| Crystal | Space group | System | Functional | Remark | Result |
|---|---|---|---|---|---|
| TiTaMo₄ (010) | #65 | 4.8 Å film | HSE06 | doubtful | DOS within ~0.2 eV of EF 1.276 states/eV per atom |
| Ta₅Pd | #123 | - | EAM (force field) | - | V/N 17.9 Å3/atom |
| Sn₂Pt₃S₃Se₇ | #156 | In_{Sn} (next to 6 Se), 1 in 6 | TM | - | DOS within ~0.4 eV of EF 0.197 states/eV per atom |
| CsNaZnS2 | C2/c | - | PET-OMAD-S (machine-learned potential) | - | V/N 25.7 Å3/atom |
| BaGeP₂ | #122 | - | PET-OMAD-S (machine-learned potential) | - | V/N 25.2 Å3/atom |
| YScIn₂N₄ | #12 | - | PBEsol | - | formation energy per atom -0.86 eV per atom |
| Ba3ScSn2O9 | P-3m1 | - | PBEsol | - | DOS within ~0.4 eV of EF 0.610 states/eV per atom |
| TiHfZrTaSe₈ | #10 | - | PET-OMAD-S (machine-learned potential) | doubtful: it includes the strain energy of another functional's geometry | formation energy per atom -1.14 eV per atom |
| TaNb₂Ge₆ (001) | #21 | 20.2 Å film | r²SCAN+D3(BJ) | - | DOS within ~0.2 eV of EF 0.521 states/eV per atom |
| AgCu₃In (001) | #2 | 18.2 Å film | HSE06 | - | work function Φ 4.32 eV |
| AuAg₄In | #156 | - | HSE06 | doubtful: it includes the strain energy of another functional's geometry | formation energy per atom 0.01 eV per atom |
| Sb₂S₂Te | #166 | 2D form, 1 layer | PBEsol+D3 | - | conduction band minimum below the vacuum level 4.82 eV |
| ordered Cs₀.₂Rb₀.₈I (001) | #71 | 13.0 Å film | PBEsol | - | computed lowest direct band-gap energy E_dir 3.441 eV |
| Zr₂VCN₂ (010) | #44 | 4.5 Å film | AM05 | - | DOS within ~0.2 eV of EF 0.474 states/eV per atom |
| Nb2WS5Se | Cm | sheet, 2 layers | r²SCAN+D3(BJ) | - | cleavage energy 0.48 J/m² |
| ordered Bi₂Se₀.₅S₀.₅ | #164 | I_{Se}, 1 in 6 | PBEsol | - | DOS within ~0.4 eV of EF 0.406 states/eV per atom |